Be1 C1 N2 in I-4m2, under uniaxial strain of -2% in the [001] direction
functional: PBEsol
calculated E<sub>gap</sub>: 3.60 eV